[r²SCAN] BaYLiSe3 (space group P21/m): G_H = 25.93 GPa, modulus of elasticity (Hill average) = 64.83 GPa, ω_max(Γ) of the simulation cell = 402.1 cm⁻¹, Voigt-Reuss-Hill Poisson ratio ν_VRH = 0.250, polycrystalline P-wave velocity = 4.093 km/s, polycrystalline shear wave velocity = 2.362 km/s
[r2SCAN+rVV10] orthorhombic FeCl₄ (space group #65), neutral Fe-on-Cl antisite (Fe_Cl) (1-fold site), 30 atoms/cell: mean radial displacement of the defect's first coordination shell (positive outward) = 0.511 Å, largest atomic shift in the host crystal = 1.410 Å
[r2SCAN+SOC] tetragonal SnAu₂ (space group #139), (001) face, 12.7 Å thick layer: electronic DOS in a window of about ±0.2 eV centered on the Fermi energy = 0.356 states/eV per atom
[HSE06] LiHSe (space group Ama2): V/N = 18 Å³ per atom
[r²SCAN] monoclinic In₅P₂As₂Sb (space group #8), Sn-for-In substitution (Sn_In) (next to 2 As and 2 P), 1 of 15 replaced: theoretical electronic gap between occupied and empty levels = 0.000 eV
[r2SCAN+SOC] monoclinic ZnPt₂Si₂ (space group #12), Ge-for-Si substitution (Ge_Si), x_Ge = 12.5%: electronic DOS in a window of about ±0.4 eV centered on the Fermi energy = 0.257 states/eV per atom
[SevenNet-0 (machine-learned potential)] orthorhombic HgCd₂O₃ (space group #44): V/N = 18 Å³ per atom
[r2SCAN+D3(BJ)-ATM+SOC] trigonal Nb₂Si₃C₅ (space group #156): formation enthalpy = 0.0 eV/atom
[r2SCAN+SOC] monoclinic Cd₂Cu₂Ba₂S₅ (space group #12), (100) face, 6.6 Å thick layer: E_vac − E_VBM = 3.4 eV
[BEEF-vdW] Ba2Cu4SnSb3 (space group P-4m2), neutral Sb vacancy (5-fold site), 30-atom cell, from the pure elements (remark: doubtful: it includes the strain energy of another functional's geometry): defect formation energy = 2.4 eV
[r²SCAN] ScZr2Zn3 (space group P4/mmm), neutral Zr vacancy, 24-atom cell, from the pure elements: defect formation energy = 2.2 eV
[HSEsol] triclinic Cu₂NiLa (space group #2), (110) face, 12.1 Å thick layer (remark: doubtful: it includes the strain energy of another functional's geometry): surface energy per unit area = 1.2 J/m^2
[BEEF-vdW] Hf₂S₃Te, neutral Te-on-S antisite (Te_S) (site 3 of 3) in a sheet, 36 atoms/cell (remark: doubtful): work function = 5.2 eV
[r²SCAN] inverse Heusler Mn2CoGa (space group F-43m) (remark: doubtful: the run may have ended in a false, metastable or unconverged electronic or spin state): V/N = 13 Å³ per atom
[SCAN+rVV10] Mg3YRhNi7 (space group Cm): electronic DOS in a window of about ±0.4 eV centered on the Fermi energy = 0.893 states/eV per atom
[r2SCAN+D3(BJ)] monoclinic AgNCO (space group #11), Ge-for-C substitution (Ge_C), x_Ge = 12.5%: lattice parameter a = 3.311 Å, b-axis length = 6.056 Å, c = 5.773 Å, mean distance between the dopant and its 2 nearest neighbours = 1.677 Å, ΔV_atom/V_atom = 1.691 %
[HSE06] rhombohedral ZnGdPO (space group #166), (11-20) face, 5.8 Å thick layer: theoretical band gap = 1.8 eV
[LDA] zinc-blende AlAs, P-for-Al substitution (P_Al), 1 of 27 replaced: theoretical maximum gap around the Fermi energy = 0.209 eV, theoretical electronic gap between occupied and empty levels = 0.018 eV [measured: undoped AlAs (zincblende, F-43m): band gap 2.13 eV (300 K, indirect)]
[PBEsol] orthorhombic PdRuCr₅Nb (space group #25): electronic DOS in a window of about ±0.4 eV centered on the Fermi energy = 1.320 states/eV per atom, mixing energy relative to Cr₆RuPd and Nb₆RuPd in the Pm-3 structure = 44.70 meV atom⁻¹
[HSE06] monoclinic IrMgP (space group #14), (010) face, 10.3 Å thick layer: theoretical band gap = 0.0 eV
[HSE06] A15 SnTa₃, Zn-for-Ta substitution (Zn_Ta), 1 of 24 replaced: ΔE_sub = 0.6 eV
[r2SCAN+D3(BJ)-ATM] monoclinic ZrO₂ (space group #14), Bi-for-Zr substitution (Bi_Zr), 1 of 16 replaced: ΔE_sub = 8.9 eV
[BEEF-vdW] trigonal Sn₆Cu₃Au₂Co (space group #156), neutral Au vacancy (V_Au) (next to 1 Co, 1 Cu and 6 Sn), 36-atom supercell, referenced to the pure elements (remark: doubtful: it includes the strain energy of another functional's geometry): defect formation energy = 0.7 eV
[PBEsol+DMFT] TaV2SnS8 (space group P2/m), Al substituting for V (site 2 of 2), 1 in 4: long-time d-shell moment in the paramagnet (maximum over sites) = 1.864 μB, largest instantaneous d-shell magnetic moment = 2.328 μB